When a neutral Ir vacancy in IrPTe (P213) (24-atom cell, from the pure elements) is calculated with LAK (remark: doubtful: it includes the strain energy of another functional's geometry), the formation enthalpy is 4.64 eV. We ran PET-OMat-S (machine-learned potential) on a neutral Ni-on-Ga antisite (Ni(Ga)) (site 1 of 4) in Ce2NiGa10 (I4/mmm) (26-atom cell, from the pure elements) and found that its formation enthalpy is -0.60 eV. When a neutral Sn-on-Mo antisite (Sn(Mo)) in MoSn5 (I4/mcm) (24-atom cell, Mo-rich) is calculated with r²SCAN+D3(BJ), the formation enthalpy is 2.97 eV. We ran HSE06 hybrid DFT on a neutral Nb vacancy in LuNbN2 (P63/mmc) (32-atom cell, from the pure elements) (remark: doubtful: it includes the strain energy of another functional's geometry) and found that its formation enthalpy is 5.84 eV. When a neutral Zn vacancy in BeZnS2 (Pna21) (32-atom cell, from the pure elements) is calculated with PET-OMat-S+D3(BJ) (machine-learned potential), the formation enthalpy is 4.35 eV. When a neutral Rb interstitial in RbCaCl3 (R3c) (30-atom cell, from the pure elements) is calculated with DFT-LDA (remark: doubtful: it includes the strain energy of another functional's geometry), the formation enthalpy is 0.97 eV. When a neutral Ga-on-Te antisite in Y4GaTeSe2 (P2/m) (32-atom cell, from the pure elements) is calculated with HSE06 hybrid DFT (remark: doubtful: it includes the strain energy of another functional's geometry), the formation enthalpy is 1.95 eV. We ran SCAN on a neutral In-site vacancy (V(In)) in InGaAl2N4 (I-42m) (40-atom cell, from the pure elements) (remark: doubtful: it includes the strain energy of another functional's geometry) and found that its formation enthalpy is 5.60 eV. When a neutral As-on-In antisite (site 3 of 5) in In5AlAs6 (Pm) (24-atom cell, from the pure elements) is calculated with PET-OMAD-S+D3(BJ) (machine-learned potential), the formation enthalpy is 1.55 eV. We ran r2SCAN meta-GGA on a neutral Sn-on-Pd antisite (site 3 of 5) in CrPd12Sn3 (P4/mmm) (32-atom cell, from the pure elements) and found that its formation enthalpy is 1.24 eV. When a neutral Ta-site vacancy (V(Ta)) (next to 2 As and 4 P) in Ta2Nb4As3P3 (Imm2) (48-atom cell, from the pure elements) is calculated with r2SCAN meta-GGA, the formation enthalpy is 3.95 eV. When a neutral B-on-N antisite in Ti2BN (Cmcm) (32-atom cell, from the pure elements) is calculated with DFT-LDA (remark: doubtful: it includes the strain energy of another functional's geometry), the formation enthalpy is 3.72 eV. We ran SevenNet-0 (machine-learned potential) on a neutral N interstitial (N(i)) in EuAgP (P63/mmc) (24-atom cell, from the pure elements) and found that its formation enthalpy is 0.63 eV. When a neutral Y interstitial (Y(i)) in Y8C3NS4 (R-3m) (32-atom cell, from the pure elements) is calculated with r2SCAN meta-GGA, the formation enthalpy is 6.39 eV. When a neutral Nb-site vacancy (V(Nb)) in PdNb2S6 (C2/m) (27-atom cell, from the pure elements) is calculated with rVV10, the formation enthalpy is 6.06 eV. We ran DFT (PBEsol) on a neutral Ti-site vacancy (V(Ti)) in SrTi2Nb2O6 (P4/mmm) (44-atom cell, from the pure elements) and found that its formation enthalpy is 4.90 eV. We ran HSE06 hybrid DFT on a neutral C-on-Al antisite in Hf2TaAlC3 (R3m) (28-atom cell, from the pure elements) (remark: doubtful: it includes the strain energy of another functional's geometry) and found that its formation enthalpy is 3.87 eV. We ran optPBE-vdW on a neutral Pd-site vacancy (V(Pd)) (next to 4 Hf and 8 Pd) in HfPd5Cu2 (C2/m) (32-atom cell, from the pure elements) (remark: doubtful: it includes the strain energy of another functional's geometry) and found that its formation enthalpy is 1.82 eV. When a neutral Mn-site vacancy (V(Mn)) (site 2 of 2) in Mn2Fe9Co5 (P4/mmm) (32-atom cell, from the pure elements) is calculated with MACE-MPA-0 (machine-learned potential), the formation enthalpy is 1.54 eV. When a neutral Cl interstitial in WCl4 (C2/m) (40-atom cell, Cl-rich) is calculated with r²SCAN+rVV10, the formation enthalpy is 0.99 eV. When a neutral Hg-site vacancy (V(Hg)) in HgGa2S2Se2 (P1) (35-atom cell, from the pure elements) is calculated with DFT-LDA (remark: doubtful: it includes the strain energy of another functional's geometry), the formation enthalpy is 2.52 eV. When a neutral La-site vacancy (V(La)) in LaSc2Zn (P4/mmm) (32-atom cell, from the pure elements) is calculated with DFT (PBEsol), the formation enthalpy is 1.86 eV. We ran HSE06 hybrid DFT on a neutral P-site vacancy (V(P)) in GaBPAs (R3m) (under -1.2% of biaxial strain in the (0001) plane (on the ordered crystal's own axes), 28-atom cell, from the pure elements) (remark: doubtful: it includes the strain energy of another functional's geometry) and found that its formation enthalpy is 2.01 eV. We ran TM on a neutral In-on-Al antisite (In(Al)) (site 3 of 4) in InAl4P4As (Imm2) (30-atom cell, from the pure elements) (remark: doubtful: it includes the strain energy of another functional's geometry) and found that its formation enthalpy is 0.66 eV. When a neutral Ga-on-In antisite (site 3 of 3) in In5GaSb6 (P2) (24-atom cell, from the pure elements) is calculated with PET-MAD-S 1.6 (machine-learned potential), the formation enthalpy is 0.14 eV. We ran r2SCAN meta-GGA on a neutral Li interstitial (Li(i)) in TlFeF6 (R-3) (32-atom cell, from the pure elements) and found that its formation enthalpy is -3.68 eV. When a neutral Sn-site vacancy (V(Sn)) (site 2 of 3) in HfSn3S4Se4 (P3m1) (36-atom cell, from the pure elements) is calculated with HSE06+D3(BJ) (remark: doubtful: it includes the strain energy of another functional's geometry), the formation enthalpy is 3.22 eV. We ran DFT (PBEsol) on a neutral Al-site vacancy (V(Al)) (next to 6 Al, 2 Cu and 6 Ni) in PtNi4CuAl6 (P4mm) (24-atom cell, from the pure elements) and found that its formation enthalpy is 2.47 eV. We ran HSE06 hybrid DFT on a neutral O interstitial (O(i)) in InGa3Al3Sb7 (P1) (28-atom cell, from the pure elements) (remark: doubtful: it includes the strain energy of another functional's geometry) and found that its formation enthalpy is -2.04 eV. When a neutral Pd-site vacancy (V(Pd)) in Mn2Pt9Pd (P4/mmm) (48-atom cell, from the pure elements) is calculated with r2SCAN meta-GGA, the formation enthalpy is 0.94 eV. When a neutral Ca-site vacancy (V(Ca)) in Sr2CaSnTe4 (P2/m) (32-atom cell, from the pure elements) is calculated with HSE06 hybrid DFT (remark: doubtful: it includes the strain energy of another functional's geometry), the formation enthalpy is 5.82 eV. When a neutral Au-on-Cd antisite (Au(Cd)) in CsAuCdSe2 (C2/m) (30-atom cell, from the pure elements) is calculated with r2SCAN meta-GGA, the formation enthalpy is 2.26 eV.